| Crystal | Space group | Theory | Result |
|---|---|---|---|
| TaBO4 | I4_1/a | DD-r²SCANH with spin-orbit coupling | minimum direct energy gap less the fundamental gap with the dielectric-dependent hybrid DD-r²SCANH 0.16 eV |
| PtTe | R-3m | r2SCAN meta-GGA | smallest principal plasma frequency 4.61 eV; maximum plasma frequency over all directions 6.40 eV; rms group velocity of electrons at the Fermi energy 8.32 10⁵ m/s; ρλ figure of merit 12.2 10⁻¹⁶ Ω m²; minimum ρλ over the transport axes 10.4 10⁻¹⁶ Ω m²; product of bulk resistivity and mean free path along the least favourable axis 19.1 10⁻¹⁶ Ω m² |